DFT results

r2SCAN meta-GGA predicts that NbMo7Si16 (P4/mmm) has a formation energy of -0.5 eV/atom.
SCAN gives caesium cyanide (R3m, No. 160) a formation energy of -0.4 eV/atom. In the lab, CsCN (Pm-3m) shows a formation enthalpy of -121 kJ/mol, or -0.418 eV/atom (298.15 K).
r2SCAN meta-GGA gives Hf2W3Zn (R-3m) a formation energy of 0.0 eV/atom.
r2SCAN+rVV10 gives Sc2Te2Se (P-1, No. 2) a formation energy of -1.6 eV/atom.
r2SCAN+rVV10 predicts that Sb2SiS5 (P2_1, No. 4) has a formation energy of -0.5 eV/atom.
r2SCAN+rVV10 gives PdScAlTe5 (C2/m, No. 12) (no spin) a formation energy of -0.7 eV/atom.
r2SCAN meta-GGA predicts that BaMn2Cr2F12 (Pn-3m, No. 224) has a formation energy of -3.2 eV/atom.
r2SCAN meta-GGA gives InGa3O6 (P63/mcm) a formation energy of -1.8 eV/atom.